Computed values

WSSe, neutral tungsten vacancy in a sheet, 36-atom cell / HSE06 (remark: doubtful) / electron affinity χ: 5.33 eV